DFT results

We ran r²SCAN on the Sc-Hf-Zr compound ScHf2Zr4 in R-3m and found that its magnitude of C_Q(Hf) is 1020 MHz and its highest zero-field quadrupole resonance frequency of the Hf nuclei is 218 MHz.
We ran r²SCAN on Hf2V4Zn3C3 (hafnium vanadium zinc carbide) in C2/c and found that its net spin magnetisation including spin-orbit coupling is 0.89 μB per formula unit.
When SrIr2Zn2B (strontium iridium zinc boride) in P4/mmm is calculated with r²SCAN, the resistivity × MFP, worst axis is 21.7 ×10⁻¹⁶ Ω m².
When V3C2 (vanadium carbide) in Cmcm is calculated with r²SCAN, the elastic stiffness constant C44 is 157 GPa, the elastic stiffness constant C55 is 177 GPa and the elastic stiffness constant C66 is 187 GPa.
When CaPt2B2C in I4/mmm is calculated with r²SCAN, the perceptual lightness L* is 74, the CIELAB red-green coordinate a* is 0.00, the b* is 1 and the colour coordinate C* (CIELAB) is 1.
We ran r²SCAN on Ag5Se2F2 in C2/m and found that its average Ag Bader charge is 0.48 e, its average Se Bader charge is -0.43 e and its average F Bader charge is -0.76 e.
We ran r²SCAN on the La-Sc-In compound La3ScIn4 in P4/mmm and found that its number of 5d electrons per lanthanum atom in filled states is 2.2, its lanthanum 5d band centre (filled states only, Fermi level at zero) is -1.75 eV, its number of 4f electrons per lanthanum atom in filled states is 0.1, its lanthanum 4f band centre (filled states only, Fermi level at zero) is -1.02 eV, its number of 3d electrons per scandium atom in filled states is 1.8 and its scandium 3d band centre (filled states only, Fermi level at zero) is -1.64 eV.
When the Y-Cu-In compound Y4Cu3In in R-3m is calculated with r²SCAN, the ω_p is 3.56 eV, the Fermi velocity v_F (rms) is 4.00 ×10⁵ m/s, the ρ·λ is 17.0 ×10⁻¹⁶ Ω m², the ω_p,min is 3.48 eV, the maximum Drude plasma frequency is 3.72 eV and the resistivity–mean free path product along the best axis is 15.9 ×10⁻¹⁶ Ω m².
When HgIn2SnBr4 in C2/m is calculated with r2SCAN+rVV10, the m_e* (DOS) is 0.55 m0, the CB effective density of states at 300 K is 1e+19 cm⁻³, the energy offset of the second conduction band from the first is 1.07 eV, the m_h* is 0.51 m0, the hole density-of-states effective mass is 0.90 m0 and the effective density of states in the valence band at 300 K is 2.1e+19 cm⁻³.
We ran r2SCAN+rVV10 on Bi3GaSe6 in Cmc21 and found that its effective mass of electrons is 0.31 m0.
When the Y-Ru-Zn compound Y2RuZn4 in P4/nmm is calculated with r²SCAN, the bare intraband plasma frequency ħω_p is 1.93 eV, the lowest plasmon energy is 13.98 eV, the absorptance averaged over the solar spectrum in the opaque limit is 44 %, the visible light transmittance of a 10 nm film is 19 %, the hyperbolic window width is 0.00 eV and the avg. Im ε_inter for λ from 800 to 2500 nm is 29.
When Ca5MnS6 (calcium manganese sulfide) in C2/m is calculated with r²SCAN, the mean atomic volume is 22.1 A^3/atom.
We ran r²SCAN on freieslebenite (PbAgSbS3) and found that its number of 4d electrons per silver atom in filled states is 9.9, its centroid of the occupied Ag 4d PDOS (E_VBM = 0) is -3.30 eV, its number of 6s electrons per lead atom in filled states is 1.9, its centroid of the occupied Pb 6s PDOS (E_VBM = 0) is -7.68 eV, its number of 6p electrons per lead atom in filled states is 1.5 and its number of 5s electrons per antimony atom in filled states is 1.8.
We ran HSE06 on Cs2HgGeS4 in C2 and found that its calculated band-gap energy is 3.14 eV.
When LaZnFeSnO6 in Pc is calculated with r2SCAN+U, the bulk modulus divided by modulus of rigidity is 2.49, the speed of longitudinal sound waves is 5.93 km/s, the transverse sound velocity is 3.03 km/s, the average sound velocity is 3.40 km/s, the Debye temp. is 438 K and the minimum lattice thermal conductivity κ_min is 1.2 W/(m K).
When Sc2Rh12Si7 (scandium rhodium silicide) in P-3 is calculated with r²SCAN, the resistivity × MFP, worst axis is 34.9 ×10⁻¹⁶ Ω m².
When Ag2HfBr6 (silver hafnium bromide) in R-3 is calculated with r2SCAN+rVV10 shifted to the HSE06 gap, the static index of refraction (electronic only) is 2.12, the high-frequency dielectric constant is 4.51, the n(589 nm) is 2.22, the Δn(λ → ∞) is 0.005, the Δn at 589 nm is 0.011 and the V-number is 15.
When the La-Sc-Pd compound LaScPd2 in R-3m is calculated with r²SCAN, the average La Bader charge is 1.45 e, the average Sc Bader charge is 1.49 e and the average Pd Bader charge is -1.47 e.
When FrTiPo2 in C2/c is calculated with r2SCAN+rVV10 shifted to the HSE06 gap, the static index of refraction (electronic only) is 2.46, the high-frequency dielectric constant is 6.06, the n(589 nm) is 3.00, the Δn(λ → ∞) is 0.380, the Δn at 589 nm is 1.166 and the direct absorption onset at α = 1 μm⁻¹ is 2.01 eV.
When the Y-Ag compound YAg4 in I4/m is calculated with r²SCAN, the Fermi-level density of states is 0.36 per eV per atom.
We ran r²SCAN on Cu2Au4AlSn in R-3m and found that its perceptual lightness L* is 85, its CIELAB red-green coordinate a* is 1, its b* is 2 and its colour coordinate C* (CIELAB) is 3.
When the Sc-Zr-Ga compound Sc3ZrGa12 in P4/mmm is calculated with r²SCAN, the ratio of absorption cross-section to particle volume for a small sphere suspended in water at wavelengths of 400 to 700 nm is 10 μm²/μm³ and the ratio of absorption cross-section to particle volume for a small sphere suspended in water at wavelengths of 700 to 1350 nm is 4.4 μm²/μm³.
When the Ba-Au-Ga compound BaAu3Ga in P4/nmm is calculated with r²SCAN, the EFG V_zz (Ba) is 1.14 ×10²¹ V/m², the barium electric field gradient (EFG) asymmetry parameter is 0.00, the magnitude of C_Q(Ba) is 6.52 MHz, the highest zero-field quadrupole resonance frequency of the Ba nuclei is 3.26 MHz, the EFG V_zz (Ga) is -2.42 ×10²¹ V/m² and the gallium electric field gradient (EFG) asymmetry parameter is 0.00.
When Y3S4 in Cmmm is calculated with r²SCAN, the optical reflectivity R at 450 nm is 15 %, the optical reflectivity R at 550 nm is 10 %, the optical reflectivity R at 633 nm is 8 % and the optical reflectivity R at 650 nm is 7 %.